DFT results

RhCl(CO)2 adsorbed on Rh(211) with an O precoverage of 7.5 nm⁻², simulation cell of 1.07 nm² in the surface plane by rev-vdW-DF2 (remark: this method missed its lab check on clean surfaces; the layer rearranges into a higher form than its reference, and a lower one may exist) -> adsorption energy (negative if bound) -2.85 eV
cubic diamond (Fd-3m) with 3.12% substitution of C by Sb (dopant density 5.5×10²¹ cm⁻³), neutral dopants on a regular lattice, r2SCAN cell of the dopant-free crystal, SOC off by LAK on r2SCAN geometries (remark: the same calculation in HSE06 missed its lab check) -> optical effective mass (undoped host with as many electrons in rigid bands) 0.462 m_e, unscreened plasma energy (undoped host with as many electrons in rigid bands) 4.07 eV
lead solute at the Σ5 (210)[001] coincidence-site-lattice symmetric tilt boundary in bcc molybdenum, one impurity atom per 0.89 nm² by RPBE (remark: only its sign in r2SCAN was checked against measurements) -> Rice-Wang change in the work of separation per solute atom (negative if embrittling) (solute at its most stable site on either fracture surface) -2.72 eV
amorphous phase of In-Ga-Zn-O with 4:1:1 cation stoichiometry, O atom (bonded to 2 In, 1 Ga and 1 Zn; 2.51 Å from the defect) at interstitial H (charge -1; as a hydroxyl; nearest metals Zn at 2.4 Å, In at 2.5 Å, Zn at 2.7 Å, In at 2.8 Å and In at 3.0 Å) by r2SCAN meta-GGA (remark: such values missed their lab check; a learned potential made the glass; it may ionize in a larger cell; metals trap two of the electrons, and in HSE06 such forms are almost never as stable as charge +1) -> quadrupole coupling C_Q of ¹⁷O -1.79 MHz, field-gradient asymmetry η 0.84
amorphous phase of In-Ga-Zn-O with 1:3:6 cation stoichiometry, Zn atom (with a share of the trapped electrons; neighbours O at 1.94, 1.96 and 2.09 Å; nearest metal Ga at 2.43 Å; 4.21 Å from the defect) at interstitial H (charge -1; as a hydroxyl; nearest metals Ga at 2.5 Å, Zn at 2.5 Å, In at 3.0 Å, In at 3.0 Å and Ga at 3.0 Å) by r2SCAN meta-GGA (remark: such values missed their lab check; a learned potential made the glass; it may ionize in a larger cell; metals trap two of the electrons, and in HSE06 such forms are almost never as stable as charge +1) -> quadrupole coupling C_Q of ⁶⁷Zn -16.1 MHz, field-gradient asymmetry η 0.64
otherwise Cl-terminated Si(001)-2×1, band of the Si-Si stretch of SiH bonded to two Cl and Si (mixed with the motion of the slab's own bonds; symmetric Si-Cl stretch of Cl bonded to Si; one mode per cell) at the reacting site after the step SiHCl3(g) → SiHCl2* + Cl* (at the two atoms of one dimer (bare Si and bare Si)), lateral cell size 2.4 nm² by DFT (PBEsol) (remark: not checked against measurements; the product may have lower forms; less sure, as it couples to atoms that were held; rough, from few k-points) -> infrared intensity (per cell, summed over both in-plane directions) 0.9 km/mol
the transition state in the aqueous oxidation of the Ge-H bond of GeH(SiH3)2-H (a cluster model of SiGe) by HO2⁻, 3 further explicit waters, etchant at 1 mol/L, one-step oxidation; at this point: Ge-O forms, H-O forms, Ge-H breaks, O-O breaks and H transfer by B3LYP-D4/C-PCM -> Ge-H distance (bond to the leaving group) 1.657 Å, magnitude of the imaginary frequency 798 cm-1, Ge-O distance (forming bond) 2.746 Å, angle between the forming bond and the bond to the leaving group 20 degrees
amorphous Ga-Zn oxide (Ga:Zn = 1:1), O atom (bonded to 3 Ga and 1 Zn; 3.44 Å from the defect) at an O vacancy (charge 0; the missing O was bonded to 1 Ga and 3 Zn; nearest metals Zn at 1.5 Å, Zn at 1.6 Å, Zn at 1.9 Å, Ga at 1.9 Å and Zn at 3.7 Å) by r2SCAN meta-GGA (remark: such values missed their lab check; a learned potential made the glass) -> quadrupole coupling C_Q of ¹⁷O -2.99 MHz, field-gradient asymmetry η 0.60
solid Mo(iPr-amd)(C5Me5)(C3H9NSi) (C3H9NSi has SMILES C[Si](C)(C)[N-2]), molecular crystal, space group P21/c, 8 formula units per primitive cell by rev-vdW-DF2 -> density 1.284 g/cm³, lattice constant along the unique axis 17.134 Å
isolated Cs atom on substrate-free 1T-PtSe2 single layer with a cross-layer Se vacancy pair on nearest-neighbour top and bottom sites by r2SCAN+rVV10 (remark: this method missed its lab check) -> binding energy (at its deepest site, against the free atom, positive if bound) 3.46 eV, energy relative to the free atom (at the transition state for passing through) 0.12 eV, energy relative to bulk Cs (at its deepest site) -2.69 eV, energy relative to bulk Cs (at the transition state for passing through) 0.90 eV, energy relative to an adatom on the pristine sheet (at its deepest site) -1.24 eV, energy relative to an adatom on the pristine sheet (at the transition state for passing through) 2.34 eV
amorphous In-Zn mixed oxide with a molar In-to-Zn ratio of 1:2, In atom (bonded to 5 O; 3.18 Å from the defect) at an O vacancy holding two H (charge 0; as two H on metals; the missing O was bonded to 2 In and 2 Zn; nearest metals Zn at 1.9 Å, In at 2.4 Å, Zn at 2.6 Å, In at 2.8 Å and Zn at 3.0 Å) by r2SCAN meta-GGA (remark: not checked against measurements; a learned potential made the glass; with the core hole its sign may differ) -> initial-state In 1s binding-energy shift (relative to its element's mean in the defect-free film) 0.02 eV, initial-state In 1s binding-energy shift (relative to the same atom without the defect) -0.07 eV
amorphous phase of In-Ga-Zn-O with 2:1:2 cation stoichiometry, O atom (bonded to 2 In and 1 Zn at 1.90 to 2.04 Å), pristine, quenched model 6 by LAK on r2SCAN geometries (remark: such values missed their lab check; a learned potential made the glass) -> quadrupole coupling C_Q of ¹⁷O 3.70 MHz